Calculated properties

Formula & Symmetry & Theory & Mean atomic volume [Å³/atom] \\
\hline
O4 Ru1 Ti1 & Cc & r2SCAN+U & 10.6 \\